Q: What does hybrid DFT (HSE06) give for a single F-for-O substitution in a low-density model of amorphous InGaZnO4 at 5.53 g/cm³ (where the host O had one 1.96 Å bond to Zn and two bonds to In of 2.05 and 2.07 Å) (remark: a learned potential made the glass; not checked against measurements; one site in one model)?
A: The reaction energy for filling the oxygen vacancy with ½F2 (charge state 0 → +1, Fermi level at the CBM, negative if favorable) is -4.21 eV and the reaction energy for filling the oxygen vacancy with ½F2 (charge state +2 → +1, Fermi level at the CBM, negative if favorable) is -5.17 eV.

Q: What does HSE06 (relaxed in HSE06) give for Cl on O's site in amorphous Ga-Zn oxide (Ga:Zn = 1:5) (at an O site originally bonded to Zn at 1.82 Å, Zn at 2.05 Å, Zn at 2.12 Å, Zn at 2.18 Å) (remark: a learned potential made the glass; not checked against measurements; one site in one model)?
A: The reaction energy for filling the oxygen vacancy with ½Cl2 (charge state 0 → +1, Fermi level at the CBM, negative if favorable) is -1.87 eV and the reaction energy for filling the oxygen vacancy with ½Cl2 (charge state +2 → +1, Fermi level at the CBM, negative if favorable) is -2.41 eV.

Task: estimate the hybrid DFT (HSE06) result for O-site N in amorphous In-Ga mixed oxide ([In]:[Ga] = 3:1) (at the oxygen site bound to gallium at 1.81 and 1.99 Å and to indium at 2.10 Å before defect formation) (remark: a learned potential made the glass; not checked against measurements, and a related check on crystals missed; one site in one model; includes a lasting rearrangement of the glass).
Answer: reaction energy for filling the oxygen vacancy with ½N2 (charge state 0 → -1, Fermi level at the CBM, negative if favorable) 0.68 eV and reaction energy for filling the oxygen vacancy with ½N2 (charge state +2 → -1, Fermi level at the CBM, negative if favorable) 1.10 eV

Task: estimate the HISS result for N_O in a-Ga2O3 (O site, first coordination shell in the undefected structure: 3 Ga at 1.83, 1.90, 1.93 Å) (remark: a learned potential made the glass; not checked against measurements, and a related check on crystals missed; one site in one model).
Answer: reaction energy for filling the oxygen vacancy with ½N2 (charge state 0 → -1, Fermi level at the CBM, negative if favorable) -1.49 eV and reaction energy for filling the oxygen vacancy with ½N2 (charge state +2 → -1, Fermi level at the CBM, negative if favorable) -4.27 eV

Q: What does hybrid DFT (HSE06) give for a single N-for-O substitution in an amorphous oxide with cation composition In:Ga:Zn = 1:1:2 (O site coordinated by two In (2.04, 2.17 Å) and two Zn (2.07, 2.10 Å) in the pristine host) (remark: a learned potential made the glass; not checked against measurements, and a related check on crystals missed; one site in one model)?
A: The reaction energy for filling the oxygen vacancy with ½N2 (charge state 0 → -1, Fermi level at the CBM, negative if favorable) is 0.91 eV and the reaction energy for filling the oxygen vacancy with ½N2 (charge state +2 → -1, Fermi level at the CBM, negative if favorable) is -0.42 eV.

Q: What does HISS give for a single N-for-O substitution in an amorphous oxide with cation composition In:Ga:Zn = 1:2:1 (on the O site with neighbors Ga (1.95 Å), Ga (1.98 Å), Zn (2.03 Å) and In (2.16 Å) in the pristine host) (remark: a learned potential made the glass; not checked against measurements, and a related check on crystals missed; one site in one model)?
A: The reaction energy for filling the oxygen vacancy with ½N2 (charge state 0 → -1, Fermi level at the CBM, negative if favorable) is -0.92 eV and the reaction energy for filling the oxygen vacancy with ½N2 (charge state +2 → -1, Fermi level at the CBM, negative if favorable) is -1.96 eV.

Q: What does hybrid DFT (HSE06) give for a single N-for-O substitution in an amorphous oxide with cation composition In:Ga:Zn = 5:1:3 (at an O site with original Zn–O bonds of 1.91 and 1.98 Å and In–O bonds of 2.16 and 2.23 Å) (remark: a learned potential made the glass; not checked against measurements, and a related check on crystals missed; one site in one model)?
A: The reaction energy for filling the oxygen vacancy with ½N2 (charge state 0 → -1, Fermi level at the CBM, negative if favorable) is 0.00 eV and the reaction energy for filling the oxygen vacancy with ½N2 (charge state +2 → -1, Fermi level at the CBM, negative if favorable) is 0.66 eV.

Task: estimate the DFT (r2SCAN) result for O-site N in amorphous In-Ga mixed oxide ([In]:[Ga] = 1:5) (O site, first coordination shell in the undefected structure: 3 Ga at 1.85, 1.90, 1.91 Å) (remark: a learned potential made the glass; not checked against measurements, and a related check on crystals missed; one site in one model).
Answer: reaction energy for filling the oxygen vacancy with ½N2 (charge state 0 → -1, Fermi level at the CBM, negative if favorable) -1.69 eV and reaction energy for filling the oxygen vacancy with ½N2 (charge state +2 → -1, Fermi level at the CBM, negative if favorable) -1.75 eV

Q: What does DD-PBE0 give for Cl on O's site in amorphous Ga-Zn oxide (Ga:Zn = 5:1) (at an O site originally bonded to Ga at 1.90 Å, Ga at 1.92 Å, Zn at 2.01 Å, Zn at 2.12 Å) (remark: a learned potential made the glass; not checked against measurements; one site in one model)?
A: The reaction energy for filling the oxygen vacancy with ½Cl2 (charge state 0 → +1, Fermi level at the CBM, negative if favorable) is -0.05 eV and the reaction energy for filling the oxygen vacancy with ½Cl2 (charge state +2 → +1, Fermi level at the CBM, negative if favorable) is -2.87 eV.

Q: What does HISS give for N on O's site in amorphous In-Ga-Zn oxide (In:Ga:Zn = 3:1:1) (at an O site originally bonded to In at 2.09 Å, In at 2.12 Å, In at 2.15 Å) (remark: a learned potential made the glass; not checked against measurements, and a related check on crystals missed; one site in one model)?
A: The reaction energy for filling the oxygen vacancy with ½N2 (charge state +2 → -1, Fermi level at the CBM, negative if favorable) is 0.89 eV.

Task: estimate the HISS result for F_O in a-In2O3 (on a fourfold-coordinated O site with In neighbors at 2.12, 2.13, 2.26 and 2.36 Å in the defect-free host) (remark: a learned potential made the glass; not checked against measurements; one site in one model).
Answer: reaction energy for filling the oxygen vacancy with ½F2 (charge state 0 → +1, Fermi level at the CBM, negative if favorable) -4.79 eV and reaction energy for filling the oxygen vacancy with ½F2 (charge state +2 → +1, Fermi level at the CBM, negative if favorable) -4.99 eV

Task: estimate the hybrid DFT (HSE06) result for F on O's site in amorphous In-Ga-Zn oxide (In:Ga:Zn = 2:3:1) (at an O site originally bonded to Ga at 1.84 Å, Ga at 1.87 Å, In at 2.07 Å) (remark: a learned potential made the glass; not checked against measurements; one site in one model).
Answer: reaction energy for filling the oxygen vacancy with ½F2 (charge state 0 → +1, Fermi level at the CBM, negative if favorable) -3.58 eV and reaction energy for filling the oxygen vacancy with ½F2 (charge state +2 → +1, Fermi level at the CBM, negative if favorable) -5.17 eV

Q: What does DD-PBE0 give for O-site Cl in amorphous Ga-Zn mixed oxide ([Ga]:[Zn] = 2:1) (at the oxygen site bound to gallium at 1.84 and 1.88 Å and to zinc at 1.96 Å before defect formation) (remark: a learned potential made the glass; not checked against measurements; one site in one model)?
A: The reaction energy for filling the oxygen vacancy with ½Cl2 (charge state 0 → +1, Fermi level at the CBM, negative if favorable) is -1.00 eV and the reaction energy for filling the oxygen vacancy with ½Cl2 (charge state +2 → +1, Fermi level at the CBM, negative if favorable) is -3.28 eV.

Q: What does HISS give for a single N-for-O substitution in an amorphous oxide with cation composition In:Ga:Zn = 3:2:1 (O site, original bond lengths Ga–O 1.87 Å, Zn–O 2.04 and 2.09 Å, In–O 2.10 Å) (remark: a learned potential made the glass; not checked against measurements, and a related check on crystals missed; one site in one model)?
A: The reaction energy for filling the oxygen vacancy with ½N2 (charge state 0 → -1, Fermi level at the CBM, negative if favorable) is -0.74 eV and the reaction energy for filling the oxygen vacancy with ½N2 (charge state +2 → -1, Fermi level at the CBM, negative if favorable) is -1.29 eV.

Q: What does DFT (r2SCAN) give for F on O's site in amorphous In-Ga-Zn oxide (In:Ga:Zn = 1:3:2) (at an O site originally bonded to Ga at 1.86 Å, Ga at 1.89 Å, In at 2.19 Å) (remark: a learned potential made the glass; not checked against measurements; one site in one model)?
A: The reaction energy for filling the oxygen vacancy with ½F2 (charge state 0 → +1, Fermi level at the CBM, negative if favorable) is -4.81 eV and the reaction energy for filling the oxygen vacancy with ½F2 (charge state +2 → +1, Fermi level at the CBM, negative if favorable) is -5.13 eV.

Q: What does DFT (r2SCAN) give for a single F-for-O substitution in an amorphous oxide with cation composition In:Ga:Zn = 3:1:2 (O site, first coordination shell in the undefected structure: 3 In at 2.03, 2.05, 2.08 Å) (remark: a learned potential made the glass; not checked against measurements; one site in one model)?
A: The reaction energy for filling the oxygen vacancy with ½F2 (charge state 0 → +1, Fermi level at the CBM, negative if favorable) is -4.70 eV and the reaction energy for filling the oxygen vacancy with ½F2 (charge state +2 → +1, Fermi level at the CBM, negative if favorable) is -5.30 eV.

Task: estimate the HISS result for a single N-for-O substitution in an amorphous oxide with cation composition In:Ga:Zn = 5:1:6 (on a fourfold-coordinated O site with In neighbors at 1.99, 2.19, 2.20 and 2.24 Å in the defect-free host) (remark: a learned potential made the glass; not checked against measurements, and a related check on crystals missed; one site in one model).
Answer: reaction energy for filling the oxygen vacancy with ½N2 (charge state 0 → -1, Fermi level at the CBM, negative if favorable) 0.27 eV and reaction energy for filling the oxygen vacancy with ½N2 (charge state +2 → -1, Fermi level at the CBM, negative if favorable) -0.33 eV

Task: estimate the HSE06 (relaxed in HSE06) result for N on O's site in amorphous In-Ga-Zn oxide (In:Ga:Zn = 4:2:3) (at an O site originally bonded to Zn at 1.94 Å, In at 2.12 Å, In at 2.24 Å, In at 2.28 Å) (remark: a learned potential made the glass; not checked against measurements, and a related check on crystals missed; one site in one model).
Answer: reaction energy for filling the oxygen vacancy with ½N2 (charge state 0 → -1, Fermi level at the CBM, negative if favorable) 0.44 eV and reaction energy for filling the oxygen vacancy with ½N2 (charge state +2 → -1, Fermi level at the CBM, negative if favorable) 0.35 eV

Task: estimate the DFT (r2SCAN) result for O-site F in amorphous Ga-Zn mixed oxide ([Ga]:[Zn] = 1:1) (where the host O had one 1.79 Å bond to Ga and two bonds to Zn of 1.90 and 1.95 Å) (remark: a learned potential made the glass; not checked against measurements; one site in one model).
Answer: reaction energy for filling the oxygen vacancy with ½F2 (charge state 0 → +1, Fermi level at the CBM, negative if favorable) -4.21 eV and reaction energy for filling the oxygen vacancy with ½F2 (charge state +2 → +1, Fermi level at the CBM, negative if favorable) -5.42 eV

Q: What does DD-PBE0 give for N on O's site in amorphous In-Ga-Zn oxide (In:Ga:Zn = 4:1:1) (mean over sites) (remark: a learned potential made the glass; not checked against measurements, and a related check on crystals missed; the sites that gave a value needn't be typical)?
A: The reaction energy for filling the oxygen vacancy with ½N2 (charge state +2 → -1, Fermi level at the CBM, negative if favorable) is 0.76 eV.

Task: estimate the HSE06 (relaxed in HSE06) result for F on O's site in amorphous In-Zn oxide (In:Zn = 1:5) (mean over sites) (remark: a learned potential made the glass; not checked against measurements; the sites that gave a value needn't be typical).
Answer: reaction energy for filling the oxygen vacancy with ½F2 (charge state 0 → +1, Fermi level at the CBM, negative if favorable) -4.61 eV and reaction energy for filling the oxygen vacancy with ½F2 (charge state +2 → +1, Fermi level at the CBM, negative if favorable) -4.25 eV

Task: estimate the DD-PBE0 result for O-site Cl in amorphous In-Zn mixed oxide ([In]:[Zn] = 2:1) (at an O site with original Zn–O bonds of 2.07 and 2.10 Å and In–O bonds of 2.17 and 2.32 Å) (remark: a learned potential made the glass; not checked against measurements; one site in one model).
Answer: reaction energy for filling the oxygen vacancy with ½Cl2 (charge state +2 → +1, Fermi level at the CBM, negative if favorable) -1.95 eV

Task: estimate the DD-PBE0 result for F on O's site in amorphous In-Ga-Zn oxide (In:Ga:Zn = 2:1:1) (at an O site originally bonded to Zn at 1.97 Å, In at 2.16 Å, In at 2.18 Å, In at 2.26 Å) (remark: a learned potential made the glass; not checked against measurements; one site in one model).
Answer: reaction energy for filling the oxygen vacancy with ½F2 (charge state 0 → +1, Fermi level at the CBM, negative if favorable) -4.50 eV and reaction energy for filling the oxygen vacancy with ½F2 (charge state +2 → +1, Fermi level at the CBM, negative if favorable) -4.93 eV

Q: What does DFT (r2SCAN) give for a single F-for-O substitution in an amorphous oxide with cation composition In:Ga:Zn = 2:1:3 (averaged over sites) (remark: a learned potential made the glass; not checked against measurements)?
A: The reaction energy for filling the oxygen vacancy with ½F2 (charge state 0 → +1, Fermi level at the CBM, negative if favorable) is -4.81 eV.